Calculated properties

SnTa₂S₆ (C2/m)
functional: r²SCAN+D3(BJ)
mean atomic volume: 21.9 Å³/atom